{"compound": "orthorhombic BaAl2S2Se2", "space_group": "Cccm, no. 66", "system": "O substitutional on S, substitution level 1/8", "method": "DD-r2SCANH", "calculated largest spacing between adjacent energy levels near the Fermi level [eV]": 5.050, "calculated occupied-unoccupied gap [eV]": 5.050}
{"compound": "A-type Y2O3", "space_group": "P-3m1", "system": "H substituting for O (6-fold site), 3.7% H", "method": "DD-RSH-CAM", "calculated largest spacing between adjacent energy levels near the Fermi level [eV]": 6.008, "calculated occupied-unoccupied gap [eV]": 0.000, "total magnetic moment per cell [μB]": 1, "maximum local spin moment [μB]": 0.113, "expt.": "undoped Y2O3 (Ia-3): band gap 5.5 eV"}
{"compound": "tetragonal Sr8AuAs5", "space_group": "I-4, no. 82", "system": "neutral Au-on-As antisite defect (site 1 of 2), 28-site supercell", "method": "HSE06", "remark": "doubtful: the moment doesn't fit the electron count, so bands are partly filled on this k-mesh", "calculated largest spacing between adjacent energy levels near the Fermi level [eV]": 1.122, "calculated occupied-unoccupied gap [eV]": 0.000, "total magnetic moment per cell [μB]": 1.264, "maximum local spin moment [μB]": 0.090}
{"compound": "monoclinic Ba2SiSe4", "space_group": "P2_1/m, no. 11", "system": "Rb substitutional on Ba (11-fold site), dopant: Rb, 6.25%", "method": "r2SCAN", "calculated largest spacing between adjacent energy levels near the Fermi level [eV]": 2.712, "calculated occupied-unoccupied gap [eV]": 0.000}
{"compound": "Pb5CdS3Se3", "space_group": "Pmm2", "method": "r2SCAN", "calculated largest spacing between adjacent energy levels near the Fermi level [eV]": 0.536, "calculated occupied-unoccupied gap [eV]": 0.536}
{"compound": "triclinic Cd3B2O6", "space_group": "P-1, no. 2", "system": "neutral Cd interstitial, 44-site supercell", "method": "DD-r2SCANH", "calculated largest spacing between adjacent energy levels near the Fermi level [eV]": 2.990, "calculated occupied-unoccupied gap [eV]": 2.990}
{"compound": "monoclinic ordered CdSiP1.5As0.5", "space_group": "C2, no. 5", "method": "PBEsol+D3(BJ)", "calculated largest spacing between adjacent energy levels near the Fermi level [eV]": 1.224, "calculated occupied-unoccupied gap [eV]": 1.224}
{"compound": "K2ScInO4", "space_group": "P2/m", "system": "N substituting for O (next to 2 In and 1 Sc), 1 in 16", "method": "r2SCAN0", "calculated largest spacing between adjacent energy levels near the Fermi level [eV]": 3.574, "calculated occupied-unoccupied gap [eV]": 3.574, "total magnetic moment per cell [μB]": 1, "maximum local spin moment [μB]": 0.585}